Calculated properties

Compound  Symmetry  System  Method  Density of states within about 0.4 eV of the Fermi level [states/eV per atom]
InAlBAs3  P3m1  ordered, space group P3m1, 50% unlike pairs  DFT-LDA  0.062